Computed values

Calculations on tetragonal LaCo2B2 (I4/mmm) with DFT (PBEsol) yield a mean atomic volume of 12.8 Å3/atom. Calculations on the (010) surface of TaW (Cmme) (11.5 Å film) with r2SCAN+rVV10 yield a density of electronic states g(E) within roughly 0.2 eV on either side of the Fermi level of 0.781 states/eV per atom. Calculations on the (11-20) surface plane of rhombohedral InAlP2 (R3m) (film 9.9 angstroms in thickness) with hybrid DFT (HSE06) yield an electron affinity χ of 4.13 eV. Calculations on trigonal Hf2Zr2CN3 (P-3m1) with DFT (PBEsol) yield a mean atomic volume of 11.8 Å3/atom. Calculations on orthorhombic SrCa5SnGeO2 (Amm2) with SevenNet-0 (machine-learned potential) yield a mean atomic volume of 22.9 Å3/atom. With DFT (PBE), we obtain for RuRh5 (C2/m) a density of electronic states g(E) within roughly 0.2 eV on either side of the Fermi level of 1.126 states/eV per atom. Calculations on Au substituting for Pd in kotulskite (PdTe) (P63/mmc) (1 in 16) with r2SCAN+rVV10 yield a density of electronic states g(E) within roughly 0.4 eV on either side of the Fermi level of 0.499 states/eV per atom. Calculations on the (10-10) surface plane of trigonal Mg2ZnO3 (P-3m1) (film 5.2 angstroms in thickness) with HSE06@PBE yield an electron affinity χ of 4.04 eV.